{"compound": "beta-carborundum", "system": "W at the Si position (WSi)", "method": "r2SCAN with HSE06 band edges", "charge-state transition level (0/+) referenced to the VBM [eV]": 1.88, "charge-state transition level (0/+) under the CBM [eV]": 0.35, "experiment": "SiC (4H, P63mc): defect level below the conduction band 1.45 eV (for W, deep donor (+/0), approximate optical photoionization threshold, photo-induced absorption threshold)"}
{"compound": "RbLaW2O8", "space_group": "C2/m", "system": "N on O's site, site 4i at 0.49 0 0.65", "method": "r2SCAN with HSE06 band edges", "remark": "further charges may be stable", "emission bandwidth at 300 K for electron capture by a center of charge 0 [eV]": 0.67}
{"compound": "(310)-oriented Cd2ZnTe2Se surface", "space_group": "Cmc21", "system": "CdTe termination above CdZnTeSe, from the bulk band edges", "method": "DFT-HSE06", "E_vac − E_CBM [eV]": 4.1}
{"compound": "(100)-oriented caesium tetrachloroaluminate surface", "space_group": "Pnma", "system": "Cl termination above Cs", "method": "r2SCAN+rVV10", "outward shift δz of outer Cl atoms with respect to mid-slab [Å]": 0.08}